At the DFT (PBEsol) level, gallium at the tin position in RhSn2 (I4/mcm) (1 in 16) shows a mean density of states in a window of roughly ±0.4 eV centred on EF of 0.392 states/eV per atom.

According to DFT (r2SCAN), TiMnSb(010) surface (Pnma) (3.8 Å film) (remark: doubtful) has a calculated VBM–CBM gap of 0.00 eV.

At the hybrid DFT (HSE06) level, a neutral tantalum-on-copper antisite in TaIr2Cu (I4/mmm) (32-atom cell) shows a mean density of states in a window of roughly ±0.4 eV centred on EF of 0.317 states/eV per atom.

At the EAM (force field) level, Ag2Cu4Al (R3m) shows an elastic tensor component C44 of 31.81 GPa, a polycrystalline Poisson's ratio ν (Hill average) of 0.375, a polycrystalline longitudinal sound velocity of 4.406 km s⁻¹, a speed of sound (shear waves, polycrystal) of 1.968 km s⁻¹ and a Debye temperature (elastic) of 271.9 K.

At the hybrid DFT (HSE06) level, a neutral nickel-site vacancy in NbCoNiAl (F-43m) (32-atom cell, from the pure elements) (remark: doubtful: it includes the strain energy of another functional's geometry) shows a formation energy E_f of 0.82 eV.

According to WC, Pt2Pd5(001) surface (C2/m) (18.2 Å film) has a mean density of states in a window of roughly ±0.2 eV centred on EF of 1.951 states/eV per atom.

At the hybrid DFT (HSE06) level, Fr2AgAuCl6(100) surface (I4/mmm) (14.5 Å film) shows an ionization potential of 6.98 eV.

According to DFT (r2SCAN), a neutral O interstitial in CaCuO2 (P4/mmm) (32-atom cell) has a largest displacement magnitude among host-lattice atoms of 0.223 Å.